{"formula": "LiPd2Sb", "sg": "Fm-3m, #225", "xc": "PBE", "crystal density [g/cm^3]": 8.772, "average nearest-neighbor distance ⟨dNN⟩ [angstrom]": 2.759, "lattice constant a [angstrom]": 6.371, "mean bond length between the Sb site and its 8 nearest neighbours [angstrom]": 2.759}
{"formula": "CdRuPSb", "sg": "R3m", "xc": "PBE", "crystal density [g/cm^3]": 6.466, "average nearest-neighbor distance ⟨dNN⟩ [angstrom]": 2.397, "lattice constant a [angstrom]": 3.852, "c lattice constant [angstrom]": 21.95, "Sb-site bond distance averaged over the first neighbor shell [angstrom]": 2.567}
{"formula": "KAsO2 (potassium metaarsenite)", "sg": "R-3m, #166", "xc": "PBE", "crystal density [g/cm^3]": 4.119, "average nearest-neighbor distance ⟨dNN⟩ [angstrom]": 2.361, "lattice constant a [angstrom]": 3.325, "c lattice constant [angstrom]": 18.45, "mean bond length between the As site and its 6 nearest neighbours [angstrom]": 2.245}
{"formula": "PtCu2Al3", "sg": "Fmm2, #42", "xc": "r2SCAN", "crystal density [g/cm^3]": 7.942, "average nearest-neighbor distance ⟨dNN⟩ [angstrom]": 2.442, "lattice constant a [angstrom]": 4.653, "lattice constant b [angstrom]": 8.342, "c lattice constant [angstrom]": 8.686, "mean bond length between the Pt site and its 13 nearest neighbours [angstrom]": 2.809}
{"formula": "CoI2", "sg": "R-3m", "lab value": "CoI2 (β): density 5.45 g/cm³ (298 K)", "xc": "rev-vdW-DF2", "crystal density [g/cm^3]": 6.495, "average nearest-neighbor distance ⟨dNN⟩ [angstrom]": 2.650, "lattice constant a [angstrom]": 3.836, "c lattice constant [angstrom]": 18.82, "mean bond length between the Co site and its 6 nearest neighbours [angstrom]": 2.650}
{"formula": "Na2H3", "sg": "R-3c, #167", "xc": "PBEsol", "crystal density [g/cm^3]": 1.228, "average nearest-neighbor distance ⟨dNN⟩ [angstrom]": 2.219, "lattice constant a [angstrom]": 6.070, "c lattice constant [angstrom]": 12.46, "mean bond length between the H site and its 4 nearest neighbours [angstrom]": 2.283}
{"formula": "B2 ZnY", "sg": "Pm-3m", "lab value": "a = 3.558 Å (β' (ordered beta-brass type), single crystal, 4.2 K, X-ray diffraction)", "xc": "PBEsol", "crystal density [g/cm^3]": 5.874, "average nearest-neighbor distance ⟨dNN⟩ [angstrom]": 3.048, "lattice constant a [angstrom]": 3.520, "mean bond length between the Zn site and its 8 nearest neighbours [angstrom]": 3.048}
{"formula": "CdHgS2", "sg": "P3m1", "xc": "PBEsol", "crystal density [g/cm^3]": 6.215, "average nearest-neighbor distance ⟨dNN⟩ [angstrom]": 2.535, "lattice constant a [angstrom]": 4.151, "c lattice constant [angstrom]": 6.752, "mean bond length between the Hg site and its 4 nearest neighbours [angstrom]": 2.546}
{"formula": "In5GaN6", "sg": "Pmm2, #25", "xc": "PBE", "crystal density [g/cm^3]": 6.582, "average nearest-neighbor distance ⟨dNN⟩ [angstrom]": 2.112, "lattice constant a [angstrom]": 3.503, "lattice constant b [angstrom]": 10.56, "c lattice constant [angstrom]": 4.964, "mean bond length between the Ga site and its 4 nearest neighbours [angstrom]": 2.017}
{"formula": "MoReS4", "sg": "Cm, #8", "xc": "PBE+D3(BJ)", "crystal density [g/cm^3]": 6.658, "average nearest-neighbor distance ⟨dNN⟩ [angstrom]": 2.386, "lattice constant a [angstrom]": 12.15, "lattice constant b [angstrom]": 3.119, "c lattice constant [angstrom]": 5.464, "∠(a, c) of the conventional cell [°]": 98.76}
{"formula": "TaCrRu2N4", "sg": "P3m1, #156", "xc": "PBEsol", "crystal density [g/cm^3]": 10.42, "average nearest-neighbor distance ⟨dNN⟩ [angstrom]": 2.057, "lattice constant a [angstrom]": 2.891, "c lattice constant [angstrom]": 10.81, "mean bond length between the Ta site and its 6 nearest neighbours [angstrom]": 2.131}
{"formula": "SnPbO2", "sg": "Cm, #8", "xc": "rev-vdW-DF2", "crystal density [g/cm^3]": 7.982, "average nearest-neighbor distance ⟨dNN⟩ [angstrom]": 2.186, "lattice constant a [angstrom]": 5.103, "lattice constant b [angstrom]": 4.816, "c lattice constant [angstrom]": 12.12, "∠(a, c) of the conventional cell [°]": 90.05}